Computed values

## GdTl9Te6 (I4/m), Cd substituting for Tl (9-fold site), 1 in 18
DFT (PBEsol) results
a: 8.773 angstrom
length of lattice vector c: 13.00 angstrom
average distance from the dopant site to its 9 nearest neighbors: 3.336 angstrom
relative variation of the volume per atom: -0.405 %